Crystal & Symmetry & Case & Theory & Result \\
\hline
ZnAg$_2$GeSeS$_3$ & #8 & - & r²SCAN+rVV10 & ΔH$_f$ -0.42 eV per atom \\
Ag$_2$BaSiS$_4$(010) & #23 & - & the study of adsorption in HSE06+D4 (starting from r²SCAN+rVV10's structures) & ΔE$_{ads}$ of O (HSE06-D4) 1.32 eV; ΔE$_{ads}$ of S (HSE06-D4) 0.45 eV; E$_{ads}$(O) − E$_{ads}$(S) (HSE06+D4) 0.865 eV \\
AlCr$_3$B$_4$(110) & #47 & - & r²SCAN & specific surface energy 2.50 J/m² \\
rock-salt GeS & Fm-3m & - & r²SCAN & total magnetic moment per atom 0.00 μ_B/atom \\
LaSiTe$_3$ & #14 & neutral Si vacancy (V$_{Si}$) & r²SCAN+rVV10 & total magnetic moment change ΔM upon vacancy formation 0.00 Bohr magnetons \\
BiTeO$_4$(20$\bar{1}$) & #9 & - & r²SCAN & specific surface energy 0.63 J/m² \\
Cu2GaBSe4 & I-4 & - & HSE06 & calculated VBM–CBM gap 2.11 eV \\
YBa$_7$O$_8$ & #225 & - & r²SCAN+rVV10 & compression modulus 88 GPa \\
Nb$_8$TlLi$_3$O$_{22}$ & #1 & gap: own, wavelength: 589, thickness: 500 & r²SCAN with independent particles and r²SCANh's gap, at 589 nm & refractive index at 589 nm (for photon energies below the direct gap) 2.39; refractive-index anisotropy Δn at 589 nm (when below the direct energy gap) 0.105 \\
BiCsF$_6$ & #148 & - & r²SCAN+rVV10 & total magnetic moment per atom 0.00 μ_B/atom \\
Ca2VO4Br & Pbcm & - & r²SCAN & r2SCAN electronic dielectric constant 3.58 \\
SnFe$_{10}$Ba$_3$O$_{20}$ & #12 & - & r²SCAN+U & compression modulus 102 GPa \\